Calculated properties

| Compound | Space group | System | Theory | Remark | Lowest principal value of the migration dipole tensor, P_saddle − ⟨P_ground⟩ with the ground state averaged over its orientations (positive when it dilates the lattice) [eV] | Intermediate principal component of the activation elastic dipole, saddle point minus orientation-averaged ground state (positive if it expands the crystal) [eV] | Maximum eigenvalue of the elastic dipole difference P_saddle − ⟨Pgs⟩, with ⟨ ⟩ the average over orientations (positive = expansive) [eV] |
|---|---|---|---|---|---|---|---|
| cubic ZnS | - | silver hopping between interstitial positions, path: the lowest for long-range travel, charge +1 | DFT-HSE06 | a rival form or path lies close; an unconfirmed saddle; not checked against measurements | -0.6 | 3.6 | 3.6 |
| θ-TaN | P-6m2 | V_Ta-mediated Re_Ta diffusion, path: the lowest for long-range travel within one plane | RPBE | a rival form or path lies close; not checked against measurements | 7.5 | 10.0 | 20.0 |
| fluorite CaF2 | - | argon hopping between interstitial positions, path: the lowest for long-range travel, charge 0 | DFT-HSE06 | not checked against measurements | -3.0 | 1.6 | 7.2 |
| rutile SnO2 | P42/mnm | Au migration by the interstitial mechanism, path: the lowest for long-range travel along one line, charge +1 | DFT-PBEsol | not checked against measurements | -3.9 | -3.9 | -1.4 |
| rock-salt MgO | - | V_Mg-mediated Cd_Mg diffusion, path: the lowest for long-range travel, charge -2 | DFT-PBEsol | not checked against measurements | -1.1 | 1.9 | 14.9 |
| corundum (Al2O3) | - | V_O-mediated S_O diffusion, path: the lowest for long-range travel within one plane, charge 0 | DD-r²SCAN | a rival form or path lies close; not checked against measurements | 1.8 | 10.2 | 11.8 |
| rutile GeO2 | P42/mnm | silver hopping between interstitial positions, path: the lowest for long-range travel along one line, charge +2 | DFT-PBEsol | the supercell may bias an open shell's anisotropy; not checked against measurements | -1.8 | -0.7 | -0.7 |
| wurtzite BeO | P63mc | hafnium hopping between interstitial positions, path: the lowest for long-range travel within one plane, charge +4 | DFT-HSE06 | a rival form or path lies close; not checked against measurements | -17.1 | 0.8 | 21.5 |